Simulation summary

bare Mo(110) slab, tetrakis(dimethylamido)molybdenum adsorbed on a full inhibitor layer of aniline (bound by aniline → C6H6N* + ½ H2; 2.6 per nm²), simulation cell cross-section 1.54 nm² by r²SCAN+rVV10 -> minimum C(molecule)–H(inhibitor) distance 2.57 angstrom, z-position of the precursor Mo relative to the top heavy atom of the undisturbed layer 4.5 angstrom, total Bader charge of the adsorbed molecule 0.11 e
bare Ru(0001), (1,3-cyclohexadiene)(p-cymene)ruthenium adsorbed on a full inhibitor layer of butanethiol (bound by BuSH → C4H9S* + ½ H2; 5.7 per nm²), 1.57 nm² cell by r²SCAN+rVV10 -> minimum C(molecule)–H(inhibitor) distance 2.61 angstrom, z-position of the precursor Ru relative to the top heavy atom of the undisturbed layer 3.8 angstrom, total Bader charge of the adsorbed molecule 0.01 e